{"formula": "intermetallic PdAu₈", "sg": "I4/mmm, No. 139", "case": "(110) slab, 6.1 Å film", "xc": "r²SCAN", "E_surf [J m⁻²]": 1.1}
{"formula": "SnPt₃S₄Se₄", "sg": "P3m1, No. 156", "case": "S_{Pt} (q = 0) center (site 2 of 3), 48-atom cell, from the pure elements", "xc": "PET-OMat-S (machine-learned potential)", "remark": "doubtful: it includes the strain energy of another functional's geometry", "defect formation energy [eV]": 2.3}
{"formula": "Cu3AgBi2O6", "sg": "P21/c", "xc": "HSE", "remark": "doubtful", "computed VBM–CBM gap [eV]": 0.9}
{"formula": "Rb₄HClBr₂", "sg": "P2/m, No. 10", "xc": "PET-OMat-S (machine-learned potential)", "V/N [Å^3/atom]": 38}